Computed values

compound	space group	functional	energy width ΔE of the hyperbolic window [eV]	mean ε2 over 800–2500 nm (interband only, no Drude term)
Ba6P2Br3Cl	C2/m	r2SCAN+rVV10	0.00	1.3